Simulation summary

reactant complex of the gas-phase abstraction Sc(acac)3 + CH3 → Sc(CH3C(O)CHC(CH2)O)(acac)2 + CH4, doublet; acac: acetylacetonate / ωB97X-D3(BJ) / relative entropy at 298 K and 1 bar (vs. separated reactants): -97.1 J/(mol K) / Hirshfeld charge of the first reactant fragment: 0.00 e / net spin population on the first reactant fragment: 0.03
gas-phase adduct of PtF$_6$ with H$_2$O$_2$ preceding protonolysis to Pt(OOH)F$_5$ and HF, triplet state / ωB97X-D3(BJ) / relative entropy at 298 K and 1 bar (vs. separated reactants): -132.6 J/(mol K) / d(F–H) of the additional bond between the reactants: 1.42 Å / MBO of the extra F–H bond between the two reactants: 0.20 / Hirshfeld charge of the first reactant fragment: -0.36 e / net spin population on the first reactant fragment: 0.99